| Compound | Symmetry | Case | Theory | Remark | Result |
|---|---|---|---|---|---|
| Pb2CGe | R3m | +3.6% shear strain between [0001] and [1-100] | PET-OMAD-S (machine-learned potential) | - | strain energy Es 2.135 meV/atom; tangential stress 0.710 GPa |
| HfCoNi2Si4 | Pm | uniaxial strain ε = -0.8% along [100] | SevenNet-l3i5 (machine-learned potential) | - | strain energy Es 0.515 meV/atom; uniaxial stress σ (positive in tension) -1.500 GPa |
| Mn4HgPb | P-6m2 | (10-10) in-plane biaxial strain of -2.4% | SevenNet-0 (machine-learned potential) | - | strain energy Es 5.997 meV/atom; average in-plane stress (tensile positive) -2.288 GPa |
| CaIn | Pm-3m | uniaxially strained by +2% along [111], zero transverse strain | PET-MAD-S 1.6 (machine-learned potential) | - | strain energy Es 2.920 meV/atom; uniaxial stress σ (positive in tension) 1.574 GPa |
| FeSi-type RuSi | - | uniaxial strain ε = +1.5% along [111] | PET-OMat-S (machine-learned potential) | - | strain energy Es 2.905 meV/atom; uniaxial stress σ (positive in tension) 4.517 GPa |
| ordered Al0.625Ga0.375N | P-4 | (100) in-plane biaxial strain of -3.6% | DFT-PBE | - | strain energy Es 26.38 meV/atom; average in-plane stress (tensile positive) -11.08 GPa |
| YSc2In2N5 | Imm2 | (001) in-plane biaxial strain of +1.6% | DFT-PBE | - | strain energy Es 7.325 meV/atom; average in-plane stress (tensile positive) 5.562 GPa |
| ordered AlP0.5As0.5 | R3m | +2.4% biaxial strain parallel to (0001), zero out-of-plane strain | DFT-PBEsol | - | strain energy Es 14.21 meV/atom; average in-plane stress (tensile positive) 4.223 GPa |
| Cd2SeTe | P3m1 | +2.4% biaxial strain in the (0001) plane | DFT-PBE | - | strain energy Es 7.273 meV/atom; average in-plane stress (tensile positive) 1.557 GPa |
| Mg4Ag3Au | Im-3m | (001) in-plane biaxial strain of -1.5% | EAM (force field) | - | strain energy Es -0.646 meV/atom; average in-plane stress (tensile positive) 0.381 GPa |
| beta-WB | Cmcm | uniaxial strain ε = +1.5% along [001] | MACE-MPA-0 (machine-learned potential) | - | strain energy Es 3.256 meV/atom; uniaxial stress σ (positive in tension) 6.564 GPa |
| β-MnO2 | P4_2/mnm | uniaxially strained by +2.25% along [110], zero transverse strain | DFT-PBEsol | doubtful | strain energy Es 6.968 meV/atom |
| AuPb2Sn2 | Ccc2 | +2% biaxial strain parallel to (001), zero out-of-plane strain | MACE-MPA-0 (machine-learned potential) | - | strain energy Es 5.901 meV/atom; average in-plane stress (tensile positive) 1.581 GPa |
| Sr3CuFe2O6 | P4/mmm | (001) in-plane biaxial strain of -0.8% | PET-OMat-S (machine-learned potential) | - | strain energy Es 1.486 meV/atom; average in-plane stress (tensile positive) -2.106 GPa |
| Sn3SeO6 | P-1 | (001) in-plane biaxial strain of -1.6% | rev-vdW-DF2 | - | strain energy Es 2.106 meV/atom; average in-plane stress (tensile positive) -1.160 GPa |
| ordered Hf0.25Ti0.75Si | Pm | (001) in-plane biaxial strain of -2% | MACE-MPA-0 (machine-learned potential) | - | strain energy Es 9.781 meV/atom; average in-plane stress (tensile positive) -5.131 GPa |